Compound	Space group	Case	Theory	Remark	Result
free-standing (011) slab of polar orthorhombic (Pca21) HfO2 with 8 cation layers	-	polar axis [001], H2O-covered surfaces (2 H2O/37 Å² each)	r2SCAN+rVV10	not checked against measurements; includes the effect of the field from its faces' net charge	excess stress per face along the cell's 5.22 Å edge (positive if tensile) -1.41 N/m; excess stress per face perpendicular to the cell's 5.22 Å edge (positive if tensile) 0.64 N/m; magnitude of the shear excess stress per face along the cell's 5.22 Å edge 0.03 N/m
zinc-blende ZnS(110), with one H2S for each top Zn, a third of them split into SH and H	-	C atom (in C3H9Si; bonded to 3 H and Si; one of 3 alike) of the adsorbed product of the step S-H* + SiMe3(NMe2) → S-SiMe3* + HNMe2, θ = 0.82 nm⁻²	r2SCAN ΔSCF on r2SCAN+rVV10 geometries	not checked against measurements; the surface is metastable, as it has a lower form; the product may have lower forms	core-level C 1s binding-energy shift (relative to C bonded to 3 H and Si in gaseous SiMe3(NMe2)) -0.53 eV; initial-state part of the C 1s shift (relative to C bonded to 3 H and Si in gaseous SiMe3(NMe2)) 0.74 eV; final-state (screening) part of the C 1s shift (relative to C bonded to 3 H and Si in gaseous SiMe3(NMe2)) -1.27 eV
IGZO	R3m	S_O center, ordered configuration, O site (1 Ga, 3 Zn neighbors), charge state q = 0, n_def = 1 × 10²⁰ cm⁻³, direction-averaged	r2SCAN + T-matrix and Boltzmann transport	this method missed its lab check; the real, disordered material conducts heat much less well; probably a little high, from the phonon mesh	reduction of the lattice thermal conductivity at 300 K 12 %; added thermal resistivity at 300 K 5.7 m K/kW
amorphous Ta2O5	-	reaction Ta-O + H2 → Ta-H + H-O of one molecule with one Ta-O bond, at one 2.05 Å bond picked as typical, with the attacked Ta bonded to 6 O, and the leaving O to 3 Ta at angles of 108° and 124° to the bond	transition-state theory on r2SCAN+rVV10	not checked against measurements; a learned potential made the glass; reducing the cations instead may be far more favourable; rough, as the saddle's unstable mode wasn't resolved; the attacked bond doesn't fully break; a higher saddle may lie on the way; no tunnelling or back reaction	log10 of the prefactor in s⁻¹ (including the zero-point term, 25 °C) 12.8; log10 of the prefactor in s⁻¹ (including the zero-point term, 400 °C) 12.4; log10 of the prefactor in s⁻¹ (including the zero-point term, 900 °C) 12.2
amorphous indium gallium oxide with an atomic In:Ga ratio of 1:1	-	Ga atom (bonded to 4 O at 1.81 to 1.87 Å), melt-quench model no. 1, without defects	HSE06 on r2SCAN geometries	such values missed their lab check; a learned potential made the glass	quadrupole coupling C_Q of ⁷¹Ga 12.9 MHz
Si-N bond breaking by F⁻(aq) in SiCN modeled as a Si(NH2)3-N(CH3)SiH3 cluster	-	associative pathway, 3 additional explicit waters, etchant concentration 1 mol/L	r2SCAN-D4/SMD//B3LYP-D4	this method missed its lab check	Gibbs energy of the reactant complex relative to the separated reactants (25 °C) 24.3 kJ/mol; Gibbs energy of the first transition state relative to the separated reactants (Si-F forms, 25 °C) 65.0 kJ/mol; Gibbs energy of the first intermediate relative to the separated reactants (adduct, 25 °C) 42.4 kJ/mol; Gibbs energy of the second transition state relative to the separated reactants (H transfer, 25 °C) 60.0 kJ/mol; Gibbs energy of the second intermediate relative to the separated reactants (adduct, 25 °C) 57.7 kJ/mol; Gibbs energy of the third transition state relative to the separated reactants (Si-N breaks, 25 °C) 59.5 kJ/mol
tetragonal Hf0.5Zr0.5O2:C (P42/nmc, C at 3.12% of cations)	-	fully relaxed, single Zr16Hf15CO64 SQS	HSE06	not checked against measurements; the tetragonal cell is distorted, and is tetragonal only on average	shortest edge of the pseudocubic cell 5.082 Å; middle edge of the pseudocubic cell 5.094 Å; longest edge of the pseudocubic cell 5.219 Å
polar Pca2₁ ZrO2 containing Sc on 6.25% of cation sites together with compensating O-site vacancies on 1.56% of O sites	-	(001) film, εxx = εyy = +2%, single SQS cell (Zr30Sc2O63)	LDA	not checked against measurements	lattice constant a 5.305 Å; lattice constant b 5.115 Å; lattice constant c 4.975 Å
Si-substituted rutile TiO2 (1 Si_Ti per 8-f.u. cell)	-	stress-free, space group C2/m, the ideal rutile cell's axes a ≤ b	LDA	the same calculation in PBEsol on the r2SCAN+rVV10 structure missed its lab check	optical permittivity along a 6.79; optical permittivity along b 6.79; optical permittivity along c 8.08
gas-phase complex formed between MoOCl4 and BH3 prior to the addition step that gives MoH(BH2O)Cl4	-	spin-zero state	PBE0-D3(BJ)//ωB97X-D3(BJ)	not checked against measurements	enthalpy at 298 K relative to the separated reactants -51.7 kJ/mol
gas-phase reaction Hf(N(CH3)2)3Cp + Si(NH2)4 → Hf(NHSi(NH2)3)(N(CH3)2)3 + CpH	-	second reactant: a molecular model of an amino group; surface modeled: silicon nitride	transition-state theory with Eckart tunneling on r2SCAN-D4//ωB97X-D3(BJ)	not checked against measurements; another of the model's groups binds in the highest saddle, which may lie too low	log10 of the rate constant in cm³ molecule⁻¹ s⁻¹ (100 °C, high-pressure limit) -23.9; log10 of the rate constant in cm³ molecule⁻¹ s⁻¹ (200 °C, high-pressure limit) -22.4; log10 of the rate constant in cm³ molecule⁻¹ s⁻¹ (300 °C, high-pressure limit) -21.3; log10 of the rate constant in cm³ molecule⁻¹ s⁻¹ (400 °C, high-pressure limit) -20.6
amorphous InGaZnO_x (In/Ga/Zn molar ratio 1/3/2)	-	Zn atom (bonded to 4 O; 3.23 Å from the defect) at an O vacancy holding one H (charge -1; as H on metal; the missing O was bonded to 2 In and 1 Ga; nearest metals Ga at 1.8 Å, In at 1.8 Å, In at 2.0 Å, Ga at 3.2 Å and Ga at 3.2 Å)	r2SCAN	such values missed their lab check; a learned potential made the glass; it may ionize in a larger cell; metals trap two of the electrons, and in HSE06 such forms are almost never as stable as charge +1	quadrupole coupling C_Q of ⁶⁷Zn 23.7 MHz; field-gradient asymmetry η 0.69